{"formula": "Ga₂O₃ with an amorphous structure", "case": "O atom (neighbours Ga at 1.79 Å (which has 4 O), Ga at 1.86 Å (3 O), Ga at 1.89 Å (4 O); 2.98 Å from the defect) at an O vacancy (charge +1; the missing O was bonded to 3 Ga; nearest metals Ga at 1.8 Å, Ga at 2.1 Å, Ga at 3.0 Å, Ga at 3.2 Å and Ga at 3.3 Å)", "xc": "HSE06 on r2SCAN geometries", "remark": "a learned potential made the glass; this form is never the stable one in HSE06", "net s spin on the atom (in its PAW sphere) [electrons]": 0.005, "net p spin on the atom (in its PAW sphere) [electrons]": 0.036}